r²SCAN run on BaAu₂GaAl (I4̄m2, tetragonal) finished: plasma energy = 5.18 eV, √⟨v_F²⟩ = 6.53 ×10⁵ m/s, resistivity–mean free path product (ρλ) = 13.1 ×10⁻¹⁶ Ω m², lowest free-carrier plasma energy = 3.72 eV, Drude plasma energy (maximum over directions) = 5.77 eV, product of resistivity and electron mean free path along the most favourable axis = 10.6 ×10⁻¹⁶ Ω m²
r²SCAN run on Sc₅PdAl₄ (P4/mmm, tetragonal) finished: plasma energy = 3.24 eV, √⟨v_F²⟩ = 4.41 ×10⁵ m/s, resistivity–mean free path product (ρλ) = 21.7 ×10⁻¹⁶ Ω m², lowest free-carrier plasma energy = 2.36 eV, Drude plasma energy (maximum over directions) = 3.60 eV, product of resistivity and electron mean free path along the most favourable axis = 17.8 ×10⁻¹⁶ Ω m²
r2SCAN+rVV10 run on MgIn₅Se₈ (F4̄3m, cubic) finished: plasma energy = 2.76 eV, √⟨v_F²⟩ = 6.19 ×10⁵ m/s, resistivity–mean free path product (ρλ) = 40.8 ×10⁻¹⁶ Ω m²
r²SCAN run on BaMg₂PdAl (P4/mmm, tetragonal) finished: plasma energy = 2.59 eV, √⟨v_F²⟩ = 4.99 ×10⁵ m/s, resistivity–mean free path product (ρλ) = 39.7 ×10⁻¹⁶ Ω m², lowest free-carrier plasma energy = 2.52 eV, Drude plasma energy (maximum over directions) = 2.73 eV, product of resistivity and electron mean free path along the most favourable axis = 35.2 ×10⁻¹⁶ Ω m²
r²SCAN run on MnGaAl₃ (Imma, orthorhombic) finished: plasma energy = 2.69 eV, √⟨v_F²⟩ = 3.75 ×10⁵ m/s, resistivity–mean free path product (ρλ) = 28.4 ×10⁻¹⁶ Ω m², lowest free-carrier plasma energy = 2.54 eV, Drude plasma energy (maximum over directions) = 2.91 eV, product of resistivity and electron mean free path along the most favourable axis = 25.9 ×10⁻¹⁶ Ω m²
r²SCAN run on AgAl3 (Pmmn) finished: plasma energy = 8.01 eV, √⟨v_F²⟩ = 12.1 ×10⁵ m/s, resistivity–mean free path product (ρλ) = 9.78 ×10⁻¹⁶ Ω m², lowest free-carrier plasma energy = 6.47 eV, Drude plasma energy (maximum over directions) = 9.38 eV, product of resistivity and electron mean free path along the most favourable axis = 7.39 ×10⁻¹⁶ Ω m²
r²SCAN run on SrCaZnGa (Amm2, orthorhombic) finished: plasma energy = 3.28 eV, √⟨v_F²⟩ = 3.89 ×10⁵ m/s, resistivity–mean free path product (ρλ) = 20.2 ×10⁻¹⁶ Ω m², lowest free-carrier plasma energy = 2.13 eV, Drude plasma energy (maximum over directions) = 4.38 eV, product of resistivity and electron mean free path along the most favourable axis = 12.9 ×10⁻¹⁶ Ω m²
r²SCAN run on CaIrSb (Pnma, orthorhombic) finished: plasma energy = 3.75 eV, √⟨v_F²⟩ = 4.98 ×10⁵ m/s, resistivity–mean free path product (ρλ) = 18.5 ×10⁻¹⁶ Ω m², lowest free-carrier plasma energy = 3.07 eV, Drude plasma energy (maximum over directions) = 4.46 eV, product of resistivity and electron mean free path along the most favourable axis = 13.6 ×10⁻¹⁶ Ω m²